Calculated properties

| Crystal | Symmetry | System | Functional | N(E) within ~0.2 eV of EF [states/eV per atom] |
|---|---|---|---|---|
| LaRu2B2 | Fddd | (010) surface, 4.5 Å film | r2SCAN meta-GGA | 0.629 |
| orthorhombic ordered W0.75Mo0.25C | Imm2 | (100) face, 5.8 Å film | HSE06 hybrid DFT | 0.431 |